Q: What does r2SCAN+rVV10 give for a Si atom (in C3H9Si; bonded to 3 C, and to O of the surface) of reacted SiMe3Cl (split into C3H10OSi (with OH from the slab, with no bond to the surface) and Cl (on Ga)) on GaN(0001) slab with a mixed top termination of 75% Ga–OH and 25% Ga–H$_{2}$O (adsorbate coverage of 0.95 per nm²) (remark: the slab has an unscreened polarization field; the surface is metastable, as it has a lower form; other products may be lower)?
A: The bond length Si-C is 1.86 Å, the bond length Si-O (to the surface) is 1.67 Å and the height above the adsorbate-free surface's top heavy atom is 3.1 Å.